DFT results

1. W$_{3}$Ta$_{2}$MoAl$_{2}$ intermetallic (space group Pm): optPBE-vdW volume per atom 16.3 Å³ per atom